DFT results

We ran rev-vdW-DF2 on the reaction Rh(C2H4)2(acac)* → Rh(C2H4)(acac)* + C2H4* on Rh(111) precovered with 23.5 B per nm² (1.57 nm² cell, acac: acetylacetonate) (remark: this method missed its lab check on clean surfaces' barriers; an adsorbed state may be short-lived; the layer has a lower arrangement that the search missed; the surface itself rearranges; the search may have missed a lower arrangement of the layer) and found that its activation barrier from the adsorbed reactant is 0.30 eV.

We ran r2SCAN+rVV10//rev-vdW-DF2 on the cleavage of adsorbed Si$_{2}$H$_{6}$ into 2 surface-bound SiH$_{3}$ fragments on the Si-terminated (210) facet of HfSi (unit cell with b < c < a) (remark: the same calculation in rev-vdW-DF2 missed its lab check; an adsorbate has partly split) and found that its activation barrier from the adsorbed reactant is 0.66 eV.

When the reaction Ru(cyclo[CCHCHCHCH])(Cp)* → Ru(Cp)* + cyclo[CCHCHCHCH]* on Al/Ru-terminated RuAl(110) is calculated with rev-vdW-DF2 (remark: this method missed its lab check; an adsorbate's ring lies on the surface, and has nearly left its metal; the barrier may be too low, as DFT didn't follow the whole path), the activation barrier from the adsorbed reactant is 0.75 eV.

We ran optB88-vdW//rev-vdW-DF2 on Ir(acac)(CO)$_{2}$(ads) → Ir(acac)(CO)(ads) + CO(ads) on Ir(211) at a precoverage of 5.5 H nm⁻² (1.82 nm² cell, acac: acetylacetonate) (remark: the same calculation in rev-vdW-DF2 missed its lab check on clean surfaces' barriers; an adsorbed state may be short-lived) and found that its activation barrier from the adsorbed reactant is 0.00 eV.

We ran RPBE//rev-vdW-DF2 on the reaction Al(CH3CH(CH2)CH3)2(iPr-amd)* → Al(CH3CH(CH2)CH3)(iPr-amd)* + CH3CH(CH2)CH3* on Al-terminated NiAl(100) (iPr-amd: N,N'-diisopropylacetamidinate) (remark: the reactant is unbound in this method, so this means little) and found that its activation barrier from the adsorbed reactant is 0.47 eV.

We ran RPBE//rev-vdW-DF2 on the reaction AlH$_{3}$(N(CH$_{3}$)$_{3}$)* → AlH$_{2}$(N(CH$_{3}$)$_{3}$)* + H* on a molybdenum (110) surface precovered with 10.7 F nm⁻² (surface cell area 1.12 nm²) (remark: the layer rearranges into a higher form than its reference, and a lower one may exist; an adsorbed state may be short-lived; it may split as it lands; the layer has a lower arrangement that the search missed) and found that its activation barrier from the adsorbed reactant is 0.16 eV.

We ran r2SCAN+rVV10//rev-vdW-DF2 on the reaction Ru(C2H5)Cp(CO)2* → Ru(C2H5)(CO)2* + (Cp)* on Ru(0001) precovered with 5.0 C2H5 per nm² (surface cell area 1.59 nm²) (remark: the same calculation in rev-vdW-DF2 missed its lab check on clean surfaces' barriers; the layer rearranges into a higher form than its reference, and a lower one may exist; the search may have missed a lower arrangement of the layer; only an estimate, as no saddle converged) and found that its activation barrier from the adsorbed reactant is 2.15 eV and its energy of the transition state relative to the gas-phase reactant is 0.54 eV.

When the reaction (Cp)* → cyclo[CCHCHCHCH]* + H* on Al/Cu-terminated η2-CuAl(001) (axes b < c < a) is calculated with rev-vdW-DF2 (remark: this method missed its lab check), the activation barrier from the adsorbed reactant is 1.41 eV.

We ran RPBE//rev-vdW-DF2 on the reaction H2* → 2 H* on Si-terminated NiSi2(111) precovered with 7.8 H per nm² (surface cell area 1.15 nm²) (remark: DFT didn't follow the whole path) and found that its activation barrier from the adsorbed reactant is 1.21 eV, its reverse activation barrier from the separately adsorbed products is 0.81 eV, its energy of the transition state relative to the gas-phase reactant is 1.21 eV and its energy of the transition state less that on the clean surface, both relative to the gas is 0.29 eV.